Simulation summary

Q: What does PET-OMat-S (machine-learned potential) give for the NiAs-type nickel(II) telluride(10-10) surface (P63/mmc, No. 194) (13.8 Å thin film)?
A: The surface energy is 0.45 J/m2.

Task: estimate the rev-vdW-DF2 result for an isolated sheet of Sb4Se3Te3 (P2/m, No. 10) (2L).
Answer: ionization energy 5.16 eV

Q: What does PET-OMat-S (machine-learned potential) give for InAuCuSb (P3m1, No. 156)?
A: The shear modulus (Hill average) is 22.34 GPa, the Young's modulus (Hill average) is 61.25 GPa, the elastic constant C11 is 100.4 GPa, the elastic constant C12 is 71.74 GPa, the elastic constant C13 is 62.75 GPa and the elastic constant C33 is 117.6 GPa.

Task: estimate the LDA result for an isolated sheet of Bi2Te2S (R-3m, No. 166) (1 monolayer).
Answer: mean electron mass 0.08 m_e

Q: What does PBEsol give for a neutral lanthanum vacancy defect (v_La) in LaCrAsS (P4/nmm, No. 129) (supercell of 32 atoms)?
A: The density of states within about 0.4 eV of the Fermi level is 0.460 states/eV per atom, the net spin moment of the cell is 0.000 μB and the largest spin moment on one atom is 2.789 μB.

Q: What does SevenNet-l3i5+D3(BJ) (machine-learned potential) give for a neutral sulfur vacancy defect (v_S) in Ag2GaAlS4 (I-4, No. 82) (32-atom supercell, referenced to the pure elements)?
A: The defect formation energy is 2.68 eV.

Q: What does PBE give for Al substituting for Si in Zn3Si2GeN6 (P31m) (1 in 6)?
A: The lattice constant a is 5.406 Å, the lattice constant c is 5.303 Å, the mean distance from the doped site to its 4 nearest neighbours is 1.934 Å and the change in volume per atom is 0.220 %.

Q: What does PBEsol give for the 2H-silicon carbide(10-10) surface (P63mc, No. 186) (10.7 Å thick hydrogen-passivated film)?
A: The surface energy relative to the bulk and H2 molecules is -0.002 J/m².

Task: estimate the PBE result for InAlO3 (C2/m, No. 12).
Answer: mean distance from Al to its 4 nearest neighbours 1.802 Å

Q: What does PBE give for Gd8O8SeS3 (P-3m1, No. 164)?
A: The largest spin moment on one atom is 6.772 μB and the energy of mixing from Gd2O2Se and Gd2O2S in the P-3m1 structure is 3.572 meV/atom.

Q: What does PBE give for calcium zirconium sulfide (CaZrS3) (R32, No. 155)?
A: The elastic constant C44 is 29.75 GPa.

Task: estimate the PBE result for a neutral phosphorus vacancy defect (v_P) (next to 2 Al and 2 Ga) in Ga4Al2P3Sb3 (P-4m2, No. 115) (supercell of 24 atoms).
Answer: mean outward shift of the defect site's first shell of neighbours -0.061 Å and largest shift of a host atom 1.131 Å

Q: What does LDA give for a sheet of HfSnS4 (P2/m) (1 layer)?
A: The electron affinity is 6.51 eV.

Q: What does HSE06 give for Mo2S3Te (P21/m, No. 11)?
A: The computed smallest direct gap is 1.697 eV.

Q: What does PBE give for the TiWN(11-20) surface (P3m1, No. 156) (7.5 Å thin film)?
A: The mean distance to the nearest neighbour is 2.039 Å, the distance between the film's outermost nuclei is 6.035 Å and the shortest distance between two atoms is 1.973 Å.

Task: estimate the PBEsol result for the hexagonal close-packed palladium(0001) surface (11.4 Å thin film).
Answer: density of states within about 0.2 eV of the Fermi level 2.322 states/eV per atom

Q: What does MACE-MPA-0 (machine-learned potential) give for Zr2InN3 (Immm, No. 71)?
A: The shear modulus (Hill average) is 76.43 GPa, the Young's modulus (Hill average) is 203.3 GPa, the highest zone-centre vibration of the computed cell is 402.4 cm⁻¹, the energy of mixing from ZrN and InN in the Fm-3m structure is 131.5 meV/atom, the Poisson's ratio (Hill average) is 0.330 and the longitudinal speed of sound in a polycrystal is 6.334 km/s.

Q: What does PBE give for Nb3Co3Ni5 (Cm)?
A: The density of states within about 0.4 eV of the Fermi level is 0.966 states/eV per atom, the spin polarisation near the Fermi level is -7.12 %, the largest spin moment on one atom is 0.222 μB and the energy of mixing from Nb3Co8 and Nb3Ni8 in the C2/m structure is 17.11 meV/atom.

Task: estimate the PBEsol result for MgCdZn8Se10 (Pm, No. 6).
Answer: energy of formation -0.69 eV/atom

Q: What does PBE give for Co2Cu2In3Al3 (Pm, No. 6)?
A: The computed band gap is 0.00 eV.

Experiment gives Mo (Im-3m) a Poisson's ratio of 0.31 (bcc, 298 K), a longitudinal speed of sound of 6.37 km/s (bcc, at 2.25 MHz), a transverse speed of sound of 3347 m/s (direct shear wave propagation) and a Debye temperature of 375 K (calorimetric, fit at T near theta/2).
Task: estimate the r2SCAN result for molybdenum (Mo).
Answer: Poisson's ratio (Hill average) 0.303, longitudinal speed of sound in a polycrystal 6.543 km/s, transverse speed of sound in a polycrystal 3.477 km/s and elastic Debye temperature 462.6 K

Q: What does r2SCAN+D3(BJ) give for B1 hafnium monocarbide?
A: The density of states within about 0.4 eV of the Fermi level is 0.114 states/eV per atom.

Task: estimate the r2SCAN result for Fe7Mo6 (R-3m, No. 166).
Answer: density of states within about 0.4 eV of the Fermi level 0.945 states/eV per atom, spin polarisation near the Fermi level -0.88 % and largest spin moment on one atom 2.736 μB

Task: estimate the PBE result for the (010) surface of W2MoCrN4 (Cm) (5.7 Å film) (remark: doubtful).
Answer: net moment 0.04 μB/atom